An Al atom (bonded to 3 C, and to O of the surface) of intact adsorbed AlMe3 on non-crystalline Si2N2O with 1.7 NH2, 3.4 OH and 3.4 NH terminations per nm² (at a coverage of 0.85/nm²) was studied in r2SCAN+rVV10 (remark: one small patch, and a learned potential made the glass; the surface is metastable, as it has a lower form), where its smallest bonded Al–C distance equals 1.97 angstrom, its maximum bond distance r_max(Al–C) equals 1.98 angstrom, its aluminum–oxygen bond distance to the surface equals 1.96 angstrom and its height z (z = 0 at the top heavy atom of the adsorbate-free surface) equals 0.7 angstrom.